LiLa2AuO2Se2 (space group P-4m2) by PBE0-1/3 → calculated largest gap near EF 3.436 eV, calculated HOMO-LUMO energy gap ΔEHL 3.436 eV